Simulation summary

Within r²SCAN, tetragonal CsRbK2Ca4Sb4 (I4mm) is found to have a me* of 0.66 mₑ.

the (100) tetragonal MgYSn2 surface (I4/mmm) (4.5 Å film) was studied in GGA-PBEsol, where its workfunction equals 3.29 eV.

Within r²SCAN, Pb_In in hexagonal Cu5In (P-62m) (1 in 6) is found to have a mean density of states in a window of roughly ±0.4 eV centred on EF of 0.290 states/eV per atom.

Cr substituting for Cu in delafossite CuGaO2 (R-3m) (25% Cr) was studied in PBEsol+DMFT, where its highest long-lived on-site d-electron moment in the paramagnetic (PM) phase equals 4.616 μ_B and its max. d-shell μ_inst equals 4.658 μ_B.

Within MS1, monoclinic Ni3Si4 (C2/m) is found to have a mean density of states in a window of roughly ±0.2 eV centred on EF of 0.323 states/eV per atom.

Within HISS, a (101) film of NiCuIn4 (about 7 Å thick ({111} on the underlying cubic axes)) is found to have a mean density of states in a window of roughly ±0.2 eV centred on EF of 0.407 states/eV per atom.

Within GGA-PBEsol, monoclinic Mn2Hf3S8 (C2/m) is found to have a formation enthalpy of -1.22 eV atom⁻¹.

Within GGA-PBEsol, Ag_Ru in tetragonal YRuGa5 (P4/mmm) (1 in 4) is found to have a ΔE_sub of 1.31 eV.

A neutral Si interstitial in Ca2Pd4Ge3Si (P-4m2) (30-atom cell) was studied in BEEF-vdW, where its mean density of states in a window of roughly ±0.4 eV centred on EF equals 0.451 states/eV per atom.

the (010) orthorhombic caesium tribromide surface (Pnma) (13.1 Å film) was studied in r2SCAN+SOC, where its electron affinity equals 3.76 eV.

Cu_Ag in orthorhombic SrAg2Al5 (Immm) (1 in 8) was studied in HSE, where its mean density of states in a window of roughly ±0.4 eV centred on EF equals 0.251 states/eV per atom.

Within PET-OMAD-S (machine-learned potential), Bi substituting for Te in AgCuAl2Te4 (I-4) (1 in 16) is found to have a ΔE_sub of 1.46 eV.

Neutral Pt_Ag in cubic Pt7Ag (Fm-3m) (32-atom cell) was studied in rev-vdW-DF2, where its mean density of states in a window of roughly ±0.4 eV centred on EF equals 1.316 states/eV per atom.

Within GGA-PBEsol, a (100) film of ordered W0.75Mo0.25C (about 7 Å thick ({11-20} on the underlying hexagonal axes), with Cr for the outermost Mo) is found to have a workfunction of 4.69 eV.

The (010) surface of KCNSe (P21/c) (11.2 Å film) was studied in GGA-PBEsol, where its VBM depth below vacuum equals 5.43 eV.

Neutral V_Hf in cubic MnHfF6 (Fm-3m) (32-atom cell) was studied in r²SCAN, where its mean outward relaxation of the nearest neighbours around the defect equals 0.369 Å and its maximum host-atom displacement Δr_max equals 0.369 Å.

Within GGA-PBEsol, Ta_Nb in cubic perovskite BaNbO3 (1 in 7) is found to have a mean density of states in a window of roughly ±0.4 eV centred on EF of 0.240 states/eV per atom.

Within r²SCAN, the (110) surface of Mg5Pd4Sn (P4/mmm) (8.8 Å film) is found to have an avg. NN distance rNN of 2.714 Å, a film thickness measured between the outermost atomic centers of 6.888 Å and a closest atom–atom distance of 2.597 Å.

Within r²SCAN, the (001) monoclinic HfNi2Te3 surface (C2/m) (21.3 Å film) is found to have a theoretical energy band gap of 0.00 eV.

Within GGA-PBEsol, SnBi4S7 (Cm) is found to have a me* of 0.24 mₑ.

Within GGA-PBEsol, cubic NaBa4Ta3O12 (Im-3m) is found to have a V/N of 14.0 Å^3/atom.

orthorhombic strontium carbonate (Ama2) was studied in r²SCAN, where its unit cell dimension a equals 8.934 Å, its b equals 6.679 Å and its lattice constant c equals 4.701 Å.

monoclinic Mg2WTeO8 (P2) was studied in r²SCAN, where its theoretical energy band gap equals 3.18 eV.

Within PBEsol+DMFT, orthorhombic ScCo2Zn (Cmcm) is found to have a highest long-lived on-site d-electron moment in the paramagnetic (PM) phase of 0.233 μ_B, a max. d-shell μ_inst of 1.375 μ_B and a quasiparticle mass enhancement of 1.498.